Simulation summary

C2SiTi3 [P63/mmc, hexagonal], neutral Ti vacancy defect (6-fold site), 48-atom simulation cell | PBEsol | density of states within about 0.4 eV of the Fermi level 0.270 states/eV per atom